cubic monostrontium ruthenate [Pm-3m] | r²SCAN (remark: doubtful: it includes the strain energy of another functional's geometry) | energy relative to the I4/mcm phase 19.45 meV atom⁻¹
hexagonal YAlO3 [P63/mmc] | r2SCAN+rVV10 (remark: doubtful: it includes the strain energy of another functional's geometry) | energy relative to the I4/mcm phase 87.56 meV atom⁻¹